First-principles data

formula  system  functional  remark  result
a-SiO<sub>2</sub> with OH coverage of 4.1 nm⁻²  Al atom (bonded to C and 2 Cl, and to O of the surface) of intact adsorbed AlMeCl2, surface concentration Γ = 0.69 nm⁻²  PBEsol ΔSCF on r2SCAN+rVV10 geometries  its lab check passed, but had no case like this; one small patch, and a learned potential made the glass; the surface is metastable, as it has a lower form; its calibration, in a metal, may not carry over  Al 2p3/2 binding energy (referenced to the vacuum level of the adsorbate-free surface, calibrated to one measured line) 80.01 eV
bare NiAl(110) surface  surface Al atom (bonded to 6 Ni and 2 Al, and to F of the adsorbate; 0.2 Å above the adsorbate-free surface's top heavy atom; one of 2 alike) beside intact adsorbed TaF5, surface concentration Γ = 1.08 nm⁻²  r2SCAN ΔSCF on r2SCAN+rVV10 geometries  its lab check passed, but had no case like this; its calibration, in a metal, may not carry over  Al 2p3/2 XPS peak position on a Fermi-referenced binding-energy scale calibrated with one measured line 72.96 eV
a-Al<sub>2</sub>O<sub>3</sub> with OH coverage of 7.2 nm⁻²  surface Al atom (bonded to 4 O; 3.0 Å below the adsorbate-free surface's top heavy atom) beside reacted W(NtBu)2(NMe2)2 (turned into C12H31N4W (with H from the slab, on O)), surface concentration Γ = 0.45 nm⁻²  PBEsol ΔSCF on r2SCAN+rVV10 geometries  its lab check passed, but had no case like this; one small patch, and a learned potential made the glass; the surface is metastable, as it has a lower form; its calibration, in a metal, may not carry over; other products may be lower  Al 2p3/2 binding energy (referenced to the vacuum level of the adsorbate-free surface, calibrated to one measured line) 79.13 eV
NH<sub>2</sub>/H-terminated AlN(10-10) (one NH<sub>2</sub> on each top-layer Al, one H on each top-layer N)  Al atom (in C2H6Al; bonded to 2 C, and to 2 N of the surface) of the adsorbed product of the step N-H* + AlMe3 → N-AlMe2* + CH4, surface concentration Γ = 1.08 nm⁻²  HSE06 ΔSCF on r2SCAN+rVV10 geometries  its lab check passed, but had no case like this; its calibration, in a metal, may not carry over; the product may have lower forms  Al 2p3/2 binding energy (referenced to the vacuum level of the adsorbate-free surface, calibrated to one measured line) 77.13 eV
bare RuAl(110)  surface Al atom (bonded to 6 Ru and 3 Al, and to Cl of the adsorbate; level with the adsorbate-free surface's top heavy atom; one of 2 alike) beside reacted WCl5 (split into Cl3W (on Al and Ru) and 2 × Cl (on Al and Ru)), coverage 1.00 per nm²  PBEsol ΔSCF on r2SCAN+rVV10 geometries  its lab check passed, but had no case like this; its calibration, in a metal, may not carry over; other products may be lower  Al 2p3/2 XPS peak position on a Fermi-referenced binding-energy scale calibrated with one measured line 72.29 eV
Al(111) (clean surface)  surface Al atom (bonded to 6 Al, and to Cl and Zr of the adsorbate; 0.3 Å above the adsorbate-free surface's top heavy atom; one of 2 alike) beside intact adsorbed ZrCl4, surface concentration Γ = 0.91 nm⁻²  RPBE ΔSCF on r2SCAN+rVV10 geometries  its lab check passed, but had no case like this  Al 2p3/2 XPS peak position on a Fermi-referenced binding-energy scale calibrated with one measured line 73.13 eV; Al 2p3/2 core-level shift with respect to the substrate line 0.49 eV
a-InGaZnO<sub>4</sub> with OH coverage of 6.9 nm⁻²  Al atom (in AlClHO; bonded to O and Cl, and to 2 O of the surface) of the adsorbed product of the step O-AlCl2* + H2O → O-AlCl(OH)* + HCl (earlier: AlCl3 monomer binds at O-H and loses Cl as HCl), surface concentration Γ = 0.86 nm⁻²  r2SCAN ΔSCF on r2SCAN+rVV10 geometries  its lab check passed, but had no case like this; one small patch, and a learned potential made the glass; the surface is metastable, as it has a lower form; its calibration, in a metal, may not carry over; the product may have lower forms  Al 2p3/2 binding energy (referenced to the vacuum level of the adsorbate-free surface, calibrated to one measured line) 78.57 eV
Ta(110) (clean surface)  Al atom (bonded to 4 Ta of the surface) of reacted AlCl3 (split into Al (on Ta) and 3 × Cl (on Ta)), surface concentration Γ = 0.81 nm⁻²  RPBE ΔSCF on r2SCAN+rVV10 geometries  its lab check passed, but had no case like this; its calibration, in a metal, may not carry over; other products may be lower  Al 2p3/2 XPS peak position on a Fermi-referenced binding-energy scale calibrated with one measured line 71.79 eV
gaseous tris(tert-butyl)aluminium (Al(tBu)3)  Al atom (bonded to 3 C), molecule in isolation  r2SCAN ΔSCF on r2SCAN+rVV10 geometries  its lab check passed, but lacked some of these elements; its calibration, in a metal, may not carry over  binding energy E<sub>b</sub> of the aluminum 2p3/2 level with respect to the vacuum level on a scale anchored to one measured peak 78.66 eV